- a-Sc2Zn2O5 on a GaN substrate: r²SCAN (remark: a learned potential made the glass) dielectric layer mass density 4.424 g/cm^3, relative permittivity of the insulating film at optical frequencies 4.019
- amorphous Er0.8Ba0.2O0.85N0.37 on GaN: r²SCAN (remark: a learned potential made the glass) dielectric layer mass density 7.707 g/cm^3, relative permittivity of the insulating film at optical frequencies 4.360
- a-BTaO4 on a GaN substrate: r²SCAN (remark: a learned potential made the glass) dielectric layer mass density 4.902 g/cm^3, relative permittivity of the insulating film at optical frequencies 3.141
- amorphous Dy0.6Hf0.4O1.46N0.16 on GaN: r²SCAN (remark: a learned potential made the glass) dielectric layer mass density 8.693 g/cm^3, relative permittivity of the insulating film at optical frequencies 4.218
- a-Si2Y2O7 on an InP substrate: r²SCAN (remark: a learned potential made the glass; this method failed its lab check) dielectric layer mass density 3.715 g/cm^3, relative permittivity of the insulating film at optical frequencies 2.924
- a-Ga2O3 on a GaSb substrate: r²SCAN (remark: a learned potential made the glass; this method failed its lab check) dielectric layer mass density 4.987 g/cm^3, relative permittivity of the insulating film at optical frequencies 3.396
- a-Mg0.6Y0.4O1.2 on a GaN substrate: r²SCAN (remark: a learned potential made the glass) dielectric layer mass density 3.967 g/cm^3, relative permittivity of the insulating film at optical frequencies 3.340
- a-P0.7Ta0.3O2.5 on a GaN substrate: r²SCAN (remark: a learned potential made the glass) dielectric layer mass density 3.356 g/cm^3, relative permittivity of the insulating film at optical frequencies 2.504
- a-Hf0.6Si0.4O1.45N0.36 on an InAlAs2 substrate: r²SCAN (remark: a learned potential made the glass; this method failed its lab check) dielectric layer mass density 6.475 g/cm^3, relative permittivity of the insulating film at optical frequencies 3.710
- a-SiO1.22N0.52 on an InGaAs2 substrate: r²SCAN (remark: a learned potential made the glass; this method failed its lab check) dielectric layer mass density 2.412 g/cm^3, relative permittivity of the insulating film at optical frequencies 2.592
- a-Ga0.6Zr0.4O1.46N0.16 on a monolayer WSe2 substrate: r²SCAN (remark: a learned potential made the glass; this method failed its lab check) dielectric layer mass density 5.062 g/cm^3, relative permittivity of the insulating film at optical frequencies 4.025
- a-Ta0.9Sm0.1O2.4 on a monolayer WS2 substrate: r²SCAN (remark: a learned potential made the glass; this method failed its lab check) dielectric layer mass density 6.884 g/cm^3, relative permittivity of the insulating film at optical frequencies 3.879